Computed values

a-InGaZnO₄, Ga atom (bonded to 4 O; to 5 O without the defect; 2.16 Å from the defect) at an O vacancy holding one H (charge +1; as H on metal; the missing O was bonded to 1 In, 2 Ga and 1 Zn; nearest metals Zn at 2.0 Å, Ga at 2.2 Å, In at 2.3 Å, Zn at 3.3 Å and Ga at 3.4 Å) by HSE06 on r2SCAN geometries (remark: such values missed their lab check; a learned potential made the glass; includes a lasting rearrangement of the glass) -> quadrupole coupling C_Q of ⁷¹Ga 22.4 MHz
a-Ga₂O₃, Ga atom (bonded to 4 O; 3.43 Å from the defect) (the higher in coupling of 2 such) at an O vacancy holding one H (charge -1; as H on metal; the missing O was bonded to 4 Ga; nearest metals Ga at 1.2 Å, Ga at 1.5 Å, Ga at 3.2 Å, Ga at 3.4 Å and Ga at 3.4 Å) by HSE06 on r2SCAN geometries (remark: such values missed their lab check; a learned potential made the glass; metals trap two of the electrons, and in HSE06 such forms are almost never as stable as charge +1) -> quadrupole coupling C_Q of ⁷¹Ga 10.0 MHz